Computed values

With optB86b-vdW, we obtain for rhombohedral ordered Ta$_{0.5}$Nb$_{0.5}$S$_2$ [R3m] a V/N of 19.3 Å³ per atom.
Calculations on tetragonal ordered Hf$_{0.5}$Zr$_{0.5}$O$_2$ [P$\bar{4}$m2] with r2SCAN+rVV10 yield a V/N of 11.1 Å³ per atom.
Calculations on Mg6HfV2O10 [P21/m] with r2SCANh yield a V/N of 10.1 Å³ per atom.
With r2SCAN+U, we obtain for monoclinic Cu$_2$NiSiO$_4$ [P2/m] a V/N of 10.1 Å³ per atom.